First-principles data

At the r²SCAN+rVV10 level, trigonal Ge₂Al₂S₅ (P-3m1, no. 164) (remark: doubtful) shows a DOS within ~0.2 eV of EF of 0.029 states/eV per atom.
At the DFT (PBEsol) level, cubic SrCaScGeO₆ (F-43m, no. 216) shows a DOS within ~0.2 eV of EF of 0.464 states/eV per atom.